Simulation summary

4H-carborundum, neutral C interstitial, 72-site supercell by DFT (LDA) (remark: doubtful: the moment doesn't fit the electron count, so bands are partly filled on this k-mesh) → M_tot per cell 0.667 μB, maximum local spin moment 0.364 μB
AgCuCl2 (space group P3m1) by SevenNet-0 (machine-learned potential) → V/N 23 Å³ per atom
GeSi3O8 (space group C2), N substituting for O (site 2 of 4), 12.5% N by r2SCAN+D3(BJ) → computed widest DOS gap near the Fermi level E_F 2.884 eV, computed ε(lowest unoccupied) − ε(highest occupied) 1.963 eV
GeSb2Se2Te2 (space group R3m) by r2SCAN+rVV10 (remark: doubtful: it includes the strain energy of another functional's geometry) → E_f -0.1 eV per atom
CoNi2Si6(1 0 0) slab (space group I4/mmm), 5.7 Å thick by DFT (PBE) → near-Fermi-level density of states (DOS, window half-width ≈ 0.2 eV) 0.522 states/eV per atom
zinc telluride by PET-OMat-S (machine-learned potential) → E_f -0.5 eV per atom [observed: formation enthalpy -28.1 kcal/mol (298 K)]
Al2Cu(11-20) slab (space group P-3m1), 5.7 Å thick by DFT (PBEsol) → vacuum work function 4.5 eV
ZrNb3C4 (space group R-3m), N substituting for C (next to 6 Nb), 1 in 16 by DFT (PBEsol) → near-Fermi-level density of states (DOS, window half-width ≈ 0.4 eV) 0.312 states/eV per atom
Mg2GaAl3O8 (space group R-3m), neutral antisite Ga on the Mg sublattice, 28-atom simulation cell, with respect to the elemental phases by DFT (r2SCAN) → formation energy 4.7 eV
InAgTe2(1 0 0) slab (space group P-42_1m), 3.7 Å thick by DFT (PBE) → computed smallest valence-to-conduction band gap at the same k-point 0.722 eV [observed: bulk InAgTe2 (I-42d): smallest direct gap 1.12 eV (300 K, absorption)]
Ni2Al5 (space group R-3m) by DFT (PBE) → E_f -0.3 eV per atom
W2MoSi6(0 0 1) slab (space group Immm), 19.4 Å thick by DFT (LDA) → near-Fermi-level density of states (DOS, window half-width ≈ 0.2 eV) 0.348 states/eV per atom